Calculated properties

HSE06 on r²SCAN geometries gives a Ga atom (bonded to 4 O; 3.44 Å from the defect) at interstitial H (charge +1; as a hydroxyl; nearest metals Ga at 2.4 Å, Ga at 2.5 Å, Ga at 2.7 Å, Ga at 3.1 Å and Ga at 3.4 Å) in a-Ga-Zn-O (cation ratio Ga:Zn = 5:1) (remark: such values missed their lab check; a learned potential made the glass; includes a lasting rearrangement of the glass) a ⁷¹Ga NMR quadrupolar coupling parameter C_Q of 8.5 MHz.
DFT (r2SCAN) predicts that the interstitial-interstitial N–O complex in ruthenium monoaluminide (No. 221) (CsCl type structure, 108-site supercell, 3.02 Å apart, sharing no host neighbours, N beside 2 Al and 4 Ru, O beside 2 Al and 2 Ru) has a change in relaxation volume upon pair formation of 0.4 Å3, a greatest distance moved by a host atom of 0.34 Å, a partial charge on nitrogen from Bader analysis of -1.69 e, a d_min(N-Al) of 1.83 Å, a partial charge on oxygen from Bader analysis of -1.42 e and a d_min(O-Al) of 1.82 Å.
rev-vdW-DF2//r²SCAN+rVV10 predicts that the reaction Ge2H5* → GeH2* + GeH3* (decomposition of an adsorbed fragment; the group's GeH3 moves to a surface Si atom that is bonded to its site, and its Ge atom bonds to a surface Si atom that is bonded to its site) at neighbouring atoms of two dimers in one row (Si-Ge2H5 and Si-H) on otherwise clean Si(001)-2×1 (2.36 nm² cell) (remark: not checked against measurements; the reference surface relaxed to a lower form) has a reaction energy for forming the product at the most favorable site found of -0.76 eV.
HSE06 (partly with r²SCAN force constants) + T-matrix gives Si on Hf's site in monoclinic HfO2 (P21/c) (neutral, Si relaxed off the site) (remark: not checked against measurements; the host's anharmonic force constants fit less well than usual) a lowest resonance frequency in phonon scattering from the phase shifts, including broad resonances of 4.4 THz.
LAK on r²SCAN geometries gives an O atom (bonded to 2 In and 2 Zn; 2.49 Å from the defect) at an O vacancy with one H 2.6 Å away (charge -1; as H on metal; the missing O was bonded to 2 In and 2 Zn; the metals nearest to the vacant site are Zn at 1.6 Å, In at 1.9 Å, In at 2.1 Å, Zn at 2.5 Å and Zn at 3.5 Å) in amorphous In-Ga-Zn oxide (In:Ga:Zn = 2:1:1) (remark: such values missed their lab check; a learned potential made the glass; metals trap two of the electrons, and in HSE06 such forms are almost never as stable as charge +1) a C_Q(¹⁷O) of 2.34 MHz.
r²SCAN+rVV10 predicts that the reaction Al(Me2amd)* + F* + H(Me2amd)(g) → Al(Me2amd)2* + HF(g) (Me2amd = N,N'-dimethylacetamidinate) at a top Al atom (originally bonded to 3 F and 3 O) on fluorinated (0001)-oriented alpha-phase Al2O3, fluorine areal density 10.2×10¹⁴ cm⁻² (in a rebuilt form of the surface, 1.37 nm² cell) (remark: not checked against measurements; the surface has many rebuilt forms, and lower ones may exist) has a reaction energy of the ligand uptake step of 0.09 eV.
PBEsol on r²SCAN+rVV10 geometries gives perovskite BaZrO3:Sc,Ta (1 Sc_Zr + 1 Ta_Zr per 8 f.u.) (lowest arrangement found, stress-free, space group P4/mmm, pseudocubic axes a ≤ b ≤ c) (remark: this method missed its lab check; its symmetry isn't settled) an a-axis high-frequency permittivity ε∞ of 4.96, a high-frequency dielectric constant along b of 4.96 and an optical permittivity ε∞ along c of 4.95.
B3LYP-D4/C-PCM predicts that the fifth transition state in the aqueous cleavage of the Si-N bond of Si(NH2)F2-N(SiH3)2 (a cluster model of silicon nitride) by HF with HCl (3 further explicit waters, etchant at 1 mol/L, its parts already together, associative path; at this point: Si-N breaks) (remark: a structure keeps a stray imaginary mode) has a Si–N distance to the leaving group of 2.833 Å and an absolute value of the imaginary frequency of 68 cm⁻¹.
DFT (r2SCAN) predicts that a Ga atom (bonded to 4 O and 1 H; to 5 O without the defect; 1.76 Å from the defect) at interstitial H (charge -1; as H on metal; nearest metals Ga at 1.7 Å, Ga at 1.8 Å, Zn at 2.7 Å, Zn at 3.0 Å and Ga at 3.1 Å) in a-Ga-Zn-O (cation ratio Ga:Zn = 2:1) (remark: not checked against measurements; a learned potential made the glass; usually not the lowest form at this charge; without the cell's charged background, about 0.2 eV higher per unit of positive charge; with the core hole its sign may differ) has an initial-state Ga 1s binding energy relative to the average for gallium in the defect-free film of -0.17 eV and an initial-state chemical shift of the Ga 1s XPS binding energy from the same atom's defect-free value of -0.34 eV.
HISS predicts that P on Ge's site next to a vacancy of Ge in zinc-blende SiGe (F-43m) (an ordered alloy, net spin 0 μB at charge +1 and 1 μB at charge 0, in a metastable form at charge 0) (remark: the same atoms are lower as another defect; such barriers missed their lab check, and real ones can be far lower) has an Eb (Marcus), electron capture, q = +1 of 1.10 eV, a ΔEb for hole capture, q = 0 (classical, from potential energy curves along the configuration coordinate) of 0.02 eV and a Marcus hole-capture barrier, q = 0 of 0.00 eV.
HSE06 on r²SCAN geometries gives a Zn atom (bonded to 4 O; 3.91 Å from the defect) at an O vacancy holding one H (charge +1; as H on metal; the missing O was bonded to 3 In; nearest metals In at 2.0 Å, In at 2.3 Å, In at 3.4 Å, In at 3.6 Å and In at 3.8 Å) in a-In-Zn-O (cation ratio In:Zn = 2:1) (remark: such values missed their lab check; a learned potential made the glass) a C_Q (e²qQ/h) of ⁶⁷Zn of 23.5 MHz.
rev-vdW-DF2 predicts that HCl* on Si-terminated tetragonal WSi2(112) with Cl* preadsorbed at 8.0 nm⁻² (1.24 nm² cell) (remark: the surface itself rearranges; the layer rearranges into a lower form than its reference; the layer has a lower arrangement that the search missed; may include a further rebuilding of the surface) has a length of the Cl–H bond in the adsorbed state of 1.30 Å.
DD-PBE0 on r²SCAN geometries predicts that an Mn atom dissolved interstitially in amorphous HfO2 (mean over cells' lowest sites) (remark: not checked against measurements; a learned potential made the glass; an electronic state is unsure; charge or spin leaves the guest in some cells) has a (+2/+1) charge transition level above the VBM of 4.38 eV.
PBEsol on HSE06 geometries predicts that the Co interstitial in gallium(III) arsenide (charge +1, spin 1, about Td symmetry, nucleus: As with 4 Ga at 2.47 to 2.49 Å and 1 Co at 2.83 Å, 2.83 Å from the atom with the most spin, mean of 6 alike) has an eQV_zz/h at the ⁷⁵As nucleus of 42.8 MHz and an atomic spin population (Voronoi partitioning) of 0.017 electrons.
hybrid DFT (HSE06) predicts that a Cr-for-Ti substitution in anatase titania (No. 141) (net spin 1 μB at charge +3 and 2 μB at charge +2) (remark: the same atoms are lower as another defect; the spin is unsure; the carrier changes its orbital on the way; such barriers missed their lab check, and real ones can be far lower) has an Eb (Marcus), electron capture, q = +3 of 0.83 eV.
PBEsol ΔSCF on r²SCAN+rVV10 geometries predicts that a Ga atom (bonded to 3 C, and to F of the surface) of intact adsorbed GaMe3 on AlN(0001), with three F for every four top Al atoms (coverage 1.00 per nm²) (remark: not checked against measurements; the slab has an unscreened polarization field; at best metastable, as a reacted form is lower; a bond of the surface opens) has a chemical shift of the Ga 2p3/2 binding energy referenced to Ga bonded to 3 C in trimethylgallium (TMG) vapor of 0.53 eV.